First-principles data

1. Na2C2 in Cmce: r²SCAN total magnetic moment per atom 0.0 μ_B/atom
2. B4 H16 Pa1 in I4̄2m, no. 121: r²SCAN+rVV10 (remark: the magnetic order is undecided) total magnetic moment per atom 0.0 μ_B/atom
3. KLiS in P4/nmm: r²SCAN shear modulus 19.1 GPa, E-modulus 47 GPa
4. Ge1 Hf1 O6 Sr2 in I4/m, no. 87: r²SCAN with spin-orbit coupling r2SCAN spin splitting at the valence band maximum 0.000 meV, Rashba parameter at the VBM (r2SCAN) 0.00 eV Å, CBM spin splitting (r2SCAN) 0.000 meV, r2SCAN Rashba coefficient αR at the CBM 0.00 eV Å, r2SCAN VBM valley splitting 0.000 meV
5. CaBePCl in P-3m1: r²SCAN+rVV10 incompressibility 37 GPa
6. Se2 Th1 in Pnma, no. 62: PBE D_calc 8.37 g/cc, energy above the lowest-energy combination of other phases 14 meV atom⁻¹, cohesive energy (E_coh) 5.58 eV/atom [observed: density = 8.5 g/cm³]
7. F6 K1 Mn2 in Fd3̄m, no. 227: PBE maximum local moment m_max 3.76 μB, saturation magnetisation μ_0M_s 0.70 T, modulus of the electron spin polarization P(EF) 100 %, energy of the lowest non-ferromagnetic order relative to the ferromagnetic state 8 meV per magnetic atom
8. Cu2 Mo2 Ti3 Zr5 in P4/mmm, no. 123: r²SCAN computed band gap 0.0 eV